First-principles data

crystal & system & theory & remark & result \\
\hline
an adlayer of Me-amd on Ru(10-15) & 1.35 nm² cell, Me-amd: N,N'-dimethylacetamidinate & rev-vdW-DF2 & not checked against measurements; a forced packing, past saturation & average formation energy ΔE$_{form}$ per adsorbed species at 4.4 adsorbates/nm², with gaseous CH$_4$, NH$_3$ and H$_2$ as references 3.31 eV; average formation energy ΔE$_{form}$ per adsorbed species at 5.2 adsorbates/nm², with gaseous CH$_4$, NH$_3$ and H$_2$ as references 4.19 eV \\
SiCl adlayer on the Si-terminated ZrSi$_2$(021) surface (c < a < b) & surface cell area 0.92 nm² & rev-vdW-DF2 & not checked against measurements; lies above a mixture of thinner and denser layers in rev-vdW-DF2 & average formation energy ΔE$_{form}$ per adsorbed species at 4.4 adsorbates/nm², with gaseous SiH$_4$, HCl and H$_2$ as references -1.35 eV \\
an adlayer of CN on Al-terminated RuAl(100) & 1.07 nm² cell & optB88-vdW//rev-vdW-DF2 & not checked against measurements; the surface itself rearranges; may be far too high, as forms that rebuild the surface were set aside & average formation energy ΔE$_{form}$ per adsorbed species at 10.2 adsorbates/nm², with gaseous CH$_4$, NH$_3$ and H$_2$ as references 2.30 eV \\
adlayer of NH$_2$ on the Si-terminated (10$\bar{1}$2) surface of NbSi$_2$ & surface cell area 1.53 nm² & RPBE//rev-vdW-DF2 & not checked against measurements; the surface itself rearranges; at best metastable in rev-vdW-DF2; may be far too high, as forms that rebuild the surface were set aside & E$_f$ per adsorbate at 14.3 nm⁻² (average, referenced to NH$_3$(g) and H$_2$(g)) 0.23 eV \\